r2SCAN+rVV10//rev-vdW-DF2 run on the reaction 2 Hf(N(CH3)2)4(g) + SiHCl3(g) → Hf2Si(s) + 8 CH3NCH2(g) + 3 H2(g) + 3 HCl(g) (remark: this method missed its lab check, putting depositions too far uphill) finished: electronic energy change of the reaction, ΔE = 14.63 eV, Gibbs free energy of reaction at 200 °C and 1 bar partial pressure of each gas = 5.95 eV, Gibbs free energy of reaction at 300 °C and 1 bar partial pressure of each gas = 4.42 eV, Gibbs free energy of reaction at 400 °C and 1 bar partial pressure of each gas = 2.89 eV
rev-vdW-DF2 run on SiH2CH3 adsorbate on Si-terminated CoSi2(111) bearing 9.9 Cl atoms nm⁻², 1.12 nm² surface supercell (remark: the surface itself rearranges; the layer rearranges into a higher form than its reference, and a lower one may exist; an adsorbed state may be short-lived; the layer has a lower arrangement that the search missed; may include a further rebuilding of the surface) finished: adsorbate net charge from Bader charge analysis = 0.28 e, work function shift upon adsorption = -0.32 eV, highest unscaled harmonic adsorbate frequency ω_max = 3071 cm^-1
r2SCAN molecular dynamics run on bare bixbyite In2O3(111), recoil ejection of O from the surface, kick 50° from the outward normal at a random open azimuth to the O atom, which has 3 O-In bonds to the surface and is outermost, 1.78 nm² cell at 0 K, one trajectory after a recoil of 7.885 eV finished: E_kin,⊥ of the O atom at 8.68 fs = 2.63 eV, E_kin,⊥ of the O atom at 19.33 fs = 1.57 eV, E_kin,⊥ of the O atom at 32.54 fs = 0.78 eV, E_kin,⊥ of the O atom at 52.5 fs = 0.37 eV
TASK run on S_Si with additional H near the interface of HfO2/SiO2 on strained Si0.75Ge0.25(001) (strained to Si), 2.5 Å beneath interface 1 in Si0.75Ge0.25, upper (001) Si0.75Ge0.25–SiO2 interface (remark: one site in one model; includes a wider rearrangement of the stack; the same calculation in HSE06 missed its lab check) finished: 0/-1 trap level above the Si0.75Ge0.25 valence band edge = 0.76 eV